- free pair of neutral gallium and iodine atoms, lowest electronic state found, relative to the separate atoms: scalar-relativistic ωB97M-V (remark: not checked against measurements) energy relative to the separated atoms at R = 2.2 Å -2.746 eV
- MoP [P$\bar{6}$m2], freestanding (0001) thin film (t = 1.11 nm), 7 atomic layers, both faces P-terminated: r²SCAN (remark: not checked against measurements) energy per atom relative to the bulk crystal at 0 K (excess atoms referenced to black phosphorus) 0.216 eV/atom, excess energy per unit nominal surface area at 0 K with black P as the reference for surplus atoms 1.33 J m-2
- bare NiAl(110), Al atom (bonded to 2 C and Cl, and to Ni of the surface) of intact adsorbed AlMe2Cl, coverage 1.08 per nm²: PBEsol ΔSCF on r2SCAN+rVV10 geometries (remark: not checked against measurements) Al 2p3/2 binding energy shift relative to Al bonded to 2 C and Cl in gas-phase AlMe2Cl, with the work function of the adsorbate-free surface added -3.07 eV
- HfO$_{2}$ (polar orthorhombic Pca2₁) doped with Gd on 6.25% of the cation sublattice and charge-balanced by vacancies on 1.56% of O sites, (001) film at +1% biaxial strain, one quasi-random Hf30Gd2O63 cell: r2SCAN+rVV10 (remark: not checked against measurements) mean strain-clamped static permittivity, electronic plus ionic 22.2, through-thickness static dielectric constant at fixed strain 23.1, one third of the trace of the optical dielectric tensor 4.68, clamped static relative permittivity along a (long axis) 19.5, clamped static relative permittivity along b 24.0, low-frequency dielectric constant along [001], the polar axis, at constant strain 23.1
- gas-phase dissociative electron attachment e⁻ + SiMe2(OEt) → SiMe2 + OEt⁻: r2SCAN-D4//ωB97X-D3(BJ) (remark: not checked against measurements) thermochemical threshold at 0 K 2.33 eV
- clean Ru(0001) surface, reaction Hf(NMe2)4 → Hf(NMe2)3* + NMe2* (Hf(NMe2)4 = tetrakis(dimethylamido)hafnium) at a full inhibitor layer of methoxytrimethylsilane (bound by SiMe3(OMe) → SiC4H11O* + ½ H2; 2.5 per nm²), less one molecule per cell,, 1.57 nm² cell: r2SCAN+rVV10 (remark: not checked against measurements) energy change of reaction from isolated reactants to adsorbed products -1.37 eV
- reaction 2 MoO2Cl2(g) + SiH(CH3)3(g) → Mo(s) + MoOCl2(g) + SiCl2(g) + 3 CO(g) + 5 H2(g): CCSD(T) with measured sublimation enthalpies ΔH$_{rxn}$(298 K) 6.31 eV
- cubic In$_{2}$O$_{3}$, In-site Pb ($\mathrm{Pb_{In}}$), charge +1, on the In site with 6 O at 2.13 to 2.23 Å: r²SCAN (remark: such values missed their lab check, which had only other elements) initial-state contribution to the In 3d XPS binding-energy shift from the pristine crystal, averaged over 6 atoms 3.4 Å from the defect centre 0.42 eV, In 3d binding energy shift relative to defect-free bulk in the initial-state approximation (single atom 3.9 Å from the defect centre) 0.33 eV
- fluorinated β-Ga$_{2}$O$_{3}$(010) with 11.6×10¹⁴ F/cm², ligand transfer F* + BCl3 → Cl* + BFCl2, which hands Cl to a top Ga atom (originally bonded to 3 F and 2 O; already with 1 Cl in place of as many F), 1.37 nm² cell: r2SCAN+rVV10 (remark: not checked against measurements; the surface is metastable, as it has a lower form) initial-state adsorption energy E$_{ads}$ (negative values indicate binding) -1.31 eV
- indium interstitial in amorphous SiOCN with 11% hydrogen, charge +2, Fermi level at mid-gap, mean over cells' lowest sites: r2SCAN+rVV10 on r2SCAN geometries (remark: not checked against measurements; the glass is a bond-switching model; charge or spin leaves the guest in some cells) formation energy in the In-rich limit (bulk In reference) 3.52 eV, solution energy referenced to the isolated In atom 0.87 eV
- the gas-phase dissociative electron attachment e⁻ + SiCl(NH2)2 → SiCl(NH2)⁻ + NH2: B2GP-PLYP-D3(BJ)//ωB97X-D3(BJ) (remark: not checked against measurements) thermochemical threshold at 0 K 2.37 eV
- diamond cubic Si, Fe interstitial defect ($\mathrm{Fe_{i}}$), net spin 3 μB at charge +1 and 2 μB at charge 0: DD-r2SCAN (remark: this level is far from its measurements; such values missed their lab check) ΔE$_{rel}$ at q = +1, initial geometry q = 0 0.10 eV, Huang–Rhys factor S for relaxation in charge state +1 from the geometry of charge state 0 3.9, accepting-mode phonon energy ħΩ for charge state +1, along the +1/0 configuration coordinate 25 meV, ΔE$_{rel}$ at q = 0, initial geometry q = +1 0.10 eV, Huang–Rhys factor S for relaxation in charge state 0 from the geometry of charge state +1 3.7, accepting-mode phonon energy ħΩ for charge state 0, along the +1/0 configuration coordinate 26 meV
- tetragonal (P42/nmc) ZrO2 with Al on 6.25% of the cation sites, Gd on 6.25% of the cation sites and compensating vacancies on 3.12% of the O sites, stress-free, one quasi-random Zr28Al2Gd2O62 cell: LDA (remark: the same calculation in r2SCAN+rVV10 missed its lab check) mean strain-clamped static permittivity, electronic plus ionic 32.6, ε$_{min}$^S (static, smallest principal value) 28.6, intermediate principal low-frequency dielectric constant at constant strain, ionic plus electronic 31.5, ε$_{max}$^S (static, largest principal value) 37.9
- S substituting for Co at the coincidence interface of B20 CoSi(001) with Ru(0001), one solute atom per 0.96 nm², matched at 5:15 surface cells, rotated by 11.6°, Ru strained by 2.5% and -1.4%: RPBE (remark: the same calculation in r2SCAN missed its lab check; an idealized interface, with no sites tried inside the Ru; the interface was relaxed in a higher electronic state; the host has moments that may be an artifact; the conductor would break within itself first) ΔW$_{sep}$ per solute atom (Rice-Wang), solute on the Ru fracture surface, negative for embrittlement -3.15 eV
- the aqueous cleavage of the Si-Si bond of Si(OSiH3)3-SiH3 (a cluster model of silicon under its native oxide) by HF2⁻, 3 further explicit waters, etchant at 1 mol/L, associative path: LC-ωPBE-D3(BJ)/SMD//B3LYP-D4 (remark: this method missed its lab check) Gibbs free energy of the reactant complex relative to the separated reactants at 25 °C 37.6 kJ mol⁻¹, Gibbs energy of activation Δ‡G for TS1 measured from the isolated reactants (formation of the Si-F bond, 25 °C) 55.4 kJ mol⁻¹, G(first intermediate, adduct) − G(separated reactants) at 25 °C 43.7 kJ mol⁻¹, relative Gibbs energy of TS2 (Si-Si cleavage, 25 °C, separated reactants = 0) 96.5 kJ mol⁻¹, Gibbs free energy of the second intermediate (bond cleaved, new group on the central atom) relative to the separated reactants at 25 °C 72.9 kJ mol⁻¹, ΔG‡ of TS3 (step with 2 H transfers) with respect to the separated reactants at 25 °C 73.6 kJ mol⁻¹
- clean Pt(111) surface, reaction Mo(cht)(CO)3 → Mo(cht)(CO)2* + CO* (Mo(cht)(CO)3 = tricarbonyl(cycloheptatriene)molybdenum), 1.07 nm² cell: RPBE//r2SCAN+rVV10 (remark: r2SCAN+rVV10 missed its lab check on barriers; its electronic state is in doubt) ΔE$_{TS}$ (vs. separated reactants) -0.17 eV